At the hybrid DFT (HSE06) level, neutral V_P (next to 2 Nb and 4 Ta) in Ta3Nb3AsP5 (space group No. 8) (36 atoms/cell) shows a theoretical gap between filled and empty levels of 0.000 eV.
At the GAM level, Sc3AlN4 (space group No. 10) shows a theoretical gap between filled and empty levels of 0.187 eV.
According to rVV10, Cd_In (site 1 of 5) in In5Ga2AlN8 (space group No. 156) (site fraction 1/20) has a theoretical gap between filled and empty levels of 0.000 eV.
At the hybrid DFT (HSE06) level, Al_Zn in La2ZnCrO6 (space group No. 148) (site fraction 1/4) shows a theoretical gap between filled and empty levels of 1.456 eV, a net spin moment of the cell of 9 μB and a largest spin moment on one atom of 2.789 μB.
At the WC level, Pd_Zn in zinc tungsten oxide (space group No. 13) (site fraction 1/4) shows a theoretical gap between filled and empty levels of 0.232 eV.
According to DFT (r2SCAN), Cd_Ga (site 2 of 7) in Ga7AlP4As4 (space group No. 160) (14.3% Cd doping) has a theoretical gap between filled and empty levels of 0.000 eV.
According to PBE0, neutral V_Tl in Tl2Au4S3 (space group No. 59) (36 atoms/cell) has a theoretical gap between filled and empty levels of 0.000 eV.
According to optPBE-vdW, S_Se (site 1 of 3) in Cd3HgSe4 (space group No. 31) (site fraction 1/16) has a theoretical gap between filled and empty levels of 0.189 eV.
At the hybrid DFT (HSE06) level, neutral V_N (site 2 of 3) in Al4N3P (space group No. 6) (32 atoms/cell) shows a theoretical gap between filled and empty levels of 0.000 eV.
At the DFT-PBEsol level, C_N (6-fold site) in Mg5ZnN4 (space group No. 59) (site fraction 1/16) shows a theoretical gap between filled and empty levels of 0.164 eV.
According to RS-DDH+SOC, P_N (site 1 of 6) in YTa3N6 (space group No. 11) (8.33% P doping) has a theoretical gap between filled and empty levels of 0.062 eV.
According to HISS, O substituting for F (site 2 of 6) in BaRh2F12 (space group P-1) (1 in 24) has a theoretical gap between filled and empty levels of 3.058 eV, a net spin moment of the cell of 9 μB and a largest spin moment on one atom of 1.277 μB.